{"compound": "wurtzite CoO(0001) with 5.7 bridging OH per nm² (a model of cobalt's native oxide)", "system": "reaction Ru(EtCp)2 → C14H17Ru* + H* (by C-H scission; Ru(EtCp)2 = bis(ethylcyclopentadienyl)ruthenium) at a full inhibitor layer of aniline (bound by aniline + OH* → C6H6N* + H2O; 3.6 per nm²), 1.40 nm² cell", "method": "optB88-vdW//r2SCAN+rVV10", "remark": "not checked against measurements; an unconfirmed saddle; this method nearly closes the oxide's gap", "energy of the transition state with respect to the separated reactants [eV]": 0.77, "activation barrier relative to the adsorbed state [eV]": 1.73, "ΔE_TS, inhibited minus uninhibited surface, each at its best site [eV]": 0.80}
{"compound": "SiBrN(CH3)2(ads) → SiN(CH3)2(ads) + Br(ads) on Si-terminated NbSi2(10-12)", "method": "harmonic transition-state theory on rev-vdW-DF2", "remark": "this method missed its lab check on barriers", "log10 of the forward rate coefficient in s⁻¹ at 200 °C": 7.2, "log10 of the forward rate coefficient in s⁻¹ at 300 °C": 8.3, "log10 of the forward rate coefficient in s⁻¹ at 400 °C": 9.0, "log₁₀(k_−1/s⁻¹), reverse step, per site with θ = 1 for each reacting adsorbate, T = 300 °C": 3.4}